Calculated properties

## fluorinated monoclinic ZrO2(001), with 7.5 bridging F per nm², lateral cell area of 1.07 nm²
HSE06//r2SCAN+rVV10 results
valence band maximum of the slab's upper half relative to vacuum: -8.93 eV
conduction band edge of the slab's upper half on the absolute (vacuum) scale: -3.36 eV

## AlN(10-10), with one NH2 on each top Al and one H on each top N, after adsorbing 2.2 HCl per nm², lateral cell area of 0.93 nm²
r2SCAN+rVV10 results
valence band maximum of the slab's upper half relative to vacuum: -6.53 eV
conduction band edge of the slab's upper half on the absolute (vacuum) scale: -2.01 eV

## a rearranged form of bare β-Si3N4(0001), after replacing 5.3 N per nm² by 3 F each, 1.50 nm² cell
r2SCAN+rVV10 results
remark: a rebuilt layer, which a real surface needn't reach
valence band maximum of the slab's upper half relative to vacuum: -8.19 eV
conduction band edge of the slab's upper half on the absolute (vacuum) scale: -2.29 eV

## anatase TiO2(001) bearing 4.7 terminal OH groups per nm², after uptake of 0.8 HF per nm², lateral cell area of 1.28 nm²
HSE06//r2SCAN+rVV10 results
remark: a rebuilt layer, which a real surface needn't reach
valence band maximum of the slab's upper half relative to vacuum: -8.61 eV
conduction band edge of the slab's upper half on the absolute (vacuum) scale: -4.63 eV

## H-capped Si0.5Ge0.5(100)-(2×1) (one H per dimer atom) after uptake of 0.8 HF per nm², lateral cell area of 1.23 nm²
r2SCAN+rVV10 results
remark: a rebuilt layer, which a real surface needn't reach; one random arrangement of the alloy; this method missed its lab check on level shifts
valence band maximum of the slab's upper half relative to vacuum: -5.12 eV
conduction band edge of the slab's upper half on the absolute (vacuum) scale: -3.62 eV

## 4H-SiC(0001), with one OH on each top Si atom, after replacing 3.1 OH per nm² by F, 0.98 nm² cell
r2SCAN+rVV10 results
remark: on the hexagonally stacked one of this polytype's two terraces; the starting surface has a lower form; this method missed its lab check on level shifts
valence band maximum of the slab's upper half relative to vacuum: -6.50 eV
conduction band edge of the slab's upper half on the absolute (vacuum) scale: -3.50 eV

## α-cristobalite SiO2(101) with 4.9 F per nm², after replacing 2.5 O per nm² by 2 F each, 1.63 nm² cell
HSE06//r2SCAN+rVV10 results
valence band maximum of the slab's upper half relative to vacuum: -10.60 eV
conduction band edge of the slab's upper half on the absolute (vacuum) scale: -2.12 eV

## hydroxylated rutile SnO2(110), with 4.7 terminal OH and 4.7 bridging OH per nm², after adsorbing 4.7 HF per nm², lateral cell area of 1.29 nm²
r2SCAN+rVV10 results
remark: sensitive to the slab's thickness
valence band maximum of the slab's upper half relative to vacuum: -7.35 eV
conduction band edge of the slab's upper half on the absolute (vacuum) scale: -5.05 eV